Cs3RhO4 (I4/mmm) | PBEsol+SOC | magnetic moment 0.2 Bohr magnetons per atom
Ag₂Cu₃Ru (P3m1, #156), -1.2% biaxial strain in the (0001) plane | r²SCAN (remark: doubtful) | magnetic moment 0.2 Bohr magnetons per atom
Co₅Cu₃ (R-3m, #166) | GGA-PBEsol | magnetic moment 1.0 Bohr magnetons per atom
Ba₃Cr₂O₈ (R-3m, #166) | AM05 | magnetic moment 0.2 Bohr magnetons per atom